DFT results

Pt₃O₄ (Pm3̄n, cubic), r2SCAN structure
functional: PBEsol + Boltzmann transport with a constant relaxation time
remark: the same calculation in r2SCAN missed its lab check on Hall coefficients for a constant mean free path
295 K ordinary Hall coeff. (low field, − for electrons, + for holes): 1.78 ×10⁻¹⁰ m³/C

Lu₂Ni₂In (Cmmm, orthorhombic), r2SCAN structure, axes c < a < b
functional: PBEsol + Boltzmann transport with a constant mean free path
remark: the same calculation in r2SCAN missed its lab check; a component's sign depends on the scattering that is assumed; so anisotropic that a polycrystal's value can lie far from the mean
295 K ordinary Hall coeff. (low field, B along a, − for electrons, + for holes): -3.73 ×10⁻¹⁰ m³/C
ordinary RH at 295 K (H ∥ b, low-field limit, negative if electron-like): 0.601 ×10⁻¹⁰ m³/C
ordinary Hall resistivity per unit field ρH/B at 295 K for weak B along c (negative for electron-like conduction): -0.185 ×10⁻¹⁰ m³/C
ordinary Hall effect (OHE) coefficient averaged over orientations at 295 K (weak field, negative for electrons): -1.11 ×10⁻¹⁰ m³/C

LaOs₂B₂ (Fddd, orthorhombic), r2SCAN structure, axes a < b < c
functional: r²SCAN + Boltzmann transport with a constant relaxation time
remark: this method missed its lab check on Hall coefficients for a constant mean free path; the mean Hall coefficient's sign depends on the scattering that is assumed; so anisotropic that a polycrystal's value can lie far from the mean
295 K ordinary Hall coeff. (low field, B along a, − for electrons, + for holes): -4.60 ×10⁻¹⁰ m³/C
ordinary RH at 295 K (H ∥ b, low-field limit, negative if electron-like): -2.88 ×10⁻¹⁰ m³/C
ordinary Hall resistivity per unit field ρH/B at 295 K for weak B along c (negative for electron-like conduction): -0.094 ×10⁻¹⁰ m³/C
ordinary Hall effect (OHE) coefficient averaged over orientations at 295 K (weak field, negative for electrons): -2.52 ×10⁻¹⁰ m³/C

LuNi2Ge2 (I4/mmm), r2SCAN structure
functional: PBEsol + Boltzmann transport with a constant relaxation time
remark: the same calculation in r2SCAN missed its lab check on Hall coefficients for a constant mean free path; the mean Hall coefficient's sign depends on the scattering that is assumed
295 K ordinary Hall coeff. (low field, B along a, − for electrons, + for holes): 1.67 ×10⁻¹⁰ m³/C
ordinary Hall resistivity per unit field ρH/B at 295 K for weak B along c (negative for electron-like conduction): -1.12 ×10⁻¹⁰ m³/C
ordinary Hall effect (OHE) coefficient averaged over orientations at 295 K (weak field, negative for electrons): 0.740 ×10⁻¹⁰ m³/C

Y₂Ru₃Ge₅ (Ibam, orthorhombic), r2SCAN structure, axes c < a < b
functional: r²SCAN + SOC + Boltzmann transport with a constant mean free path
remark: the same calculation in r2SCAN missed its lab check; the mean Hall coefficient's sign depends on the scattering that is assumed; so anisotropic that a polycrystal's value can lie far from the mean
295 K ordinary Hall coeff. (low field, B along a, − for electrons, + for holes): -24.5 ×10⁻¹⁰ m³/C
ordinary RH at 295 K (H ∥ b, low-field limit, negative if electron-like): 7.70 ×10⁻¹⁰ m³/C
ordinary Hall resistivity per unit field ρH/B at 295 K for weak B along c (negative for electron-like conduction): 2.01 ×10⁻¹⁰ m³/C
ordinary Hall effect (OHE) coefficient averaged over orientations at 295 K (weak field, negative for electrons): -4.93 ×10⁻¹⁰ m³/C

MoTe₂ (P2₁/m, monoclinic), r2SCAN structure, axes b < a < c
functional: PBEsol + Boltzmann transport with a constant mean free path
remark: the same calculation in r2SCAN missed its lab check; without dispersion, so weakly bound layers or chains may lie too far apart; so anisotropic that a polycrystal's value can lie far from the mean
ordinary Hall effect (OHE) coefficient averaged over orientations at 295 K (weak field, negative for electrons): -34.0 ×10⁻¹⁰ m³/C

Y₂Ir₃Si₅ (Ibam, orthorhombic), r2SCAN structure, axes c < a < b
functional: LAK + Boltzmann transport with a constant relaxation time
remark: the same calculation in r2SCAN missed its lab check on Hall coefficients for a constant mean free path
295 K ordinary Hall coeff. (low field, B along a, − for electrons, + for holes): 5.00 ×10⁻¹⁰ m³/C
ordinary RH at 295 K (H ∥ b, low-field limit, negative if electron-like): -5.20 ×10⁻¹⁰ m³/C
ordinary Hall resistivity per unit field ρH/B at 295 K for weak B along c (negative for electron-like conduction): 7.37 ×10⁻¹⁰ m³/C
ordinary Hall effect (OHE) coefficient averaged over orientations at 295 K (weak field, negative for electrons): 2.39 ×10⁻¹⁰ m³/C

Hf2Au (I4/mmm), r2SCAN structure
functional: PBEsol + Boltzmann transport with a constant relaxation time
remark: the same calculation in r2SCAN missed its lab check on Hall coefficients for a constant mean free path
295 K ordinary Hall coeff. (low field, B along a, − for electrons, + for holes): 8.39 ×10⁻¹⁰ m³/C
ordinary Hall resistivity per unit field ρH/B at 295 K for weak B along c (negative for electron-like conduction): 1.90 ×10⁻¹⁰ m³/C
ordinary Hall effect (OHE) coefficient averaged over orientations at 295 K (weak field, negative for electrons): 6.23 ×10⁻¹⁰ m³/C

YCu4In (F-43m), r2SCAN structure
functional: HSE06 + Boltzmann transport with a constant mean free path
remark: the same calculation in r2SCAN missed its lab check; its Fermi surface is small, so slight doping could change this greatly
295 K ordinary Hall coeff. (low field, − for electrons, + for holes): -290 ×10⁻¹⁰ m³/C

Hf₂Al₃ (Fdd2, orthorhombic), r2SCAN structure, axes c < a < b
functional: HSE06 + Boltzmann transport with a constant relaxation time
remark: the same calculation in r2SCAN missed its lab check on Hall coefficients for a constant mean free path
295 K ordinary Hall coeff. (low field, B along a, − for electrons, + for holes): 3.67 ×10⁻¹⁰ m³/C
ordinary RH at 295 K (H ∥ b, low-field limit, negative if electron-like): 3.12 ×10⁻¹⁰ m³/C
ordinary Hall resistivity per unit field ρH/B at 295 K for weak B along c (negative for electron-like conduction): 4.70 ×10⁻¹⁰ m³/C
ordinary Hall effect (OHE) coefficient averaged over orientations at 295 K (weak field, negative for electrons): 3.83 ×10⁻¹⁰ m³/C

D022 TaPd3 (I4/mmm), r2SCAN structure
functional: PBEsol + Boltzmann transport with a constant mean free path
remark: the same calculation in r2SCAN missed its lab check
295 K ordinary Hall coeff. (low field, B along a, − for electrons, + for holes): 2.00 ×10⁻¹⁰ m³/C
ordinary Hall resistivity per unit field ρH/B at 295 K for weak B along c (negative for electron-like conduction): 1.65 ×10⁻¹⁰ m³/C
ordinary Hall effect (OHE) coefficient averaged over orientations at 295 K (weak field, negative for electrons): 1.88 ×10⁻¹⁰ m³/C

Hf₃Te₂ (I4/mmm, tetragonal), r2SCAN structure
functional: r²SCAN + SOC + Boltzmann transport with a constant relaxation time
remark: the same calculation in r2SCAN missed its lab check on Hall coefficients for a constant mean free path; without dispersion, so weakly bound layers or chains may lie too far apart; so anisotropic that a polycrystal's value can lie far from the mean
295 K ordinary Hall coeff. (low field, B along a, − for electrons, + for holes): 6.07 ×10⁻¹⁰ m³/C
ordinary Hall resistivity per unit field ρH/B at 295 K for weak B along c (negative for electron-like conduction): -3.91 ×10⁻¹⁰ m³/C
ordinary Hall effect (OHE) coefficient averaged over orientations at 295 K (weak field, negative for electrons): 2.74 ×10⁻¹⁰ m³/C